r2SCAN+rVV10 gives the reaction Hf-O + H2O → Hf-OH + H-O of one molecule with one Hf-O bond in amorphous HfO2 (at one 2.21 Å bond picked as typical, with the attacked Hf bonded to 6 O, and the leaving O to 4 Hf at angles of 92°, 97° and 121° to the bond, with the molecule beside it, before it reacts) (remark: a learned potential made the glass; other bonds change too) a r(Hf_attacked–O_leaving) of 2.27 Å, a Hf–O distance (attacked atom to the molecule's O) of 2.37 Å, a distance between the attacking molecule's oxygen and the transferring hydrogen of 1.02 Å and an O(leaving)–H(transferred) distance of 2.39 Å.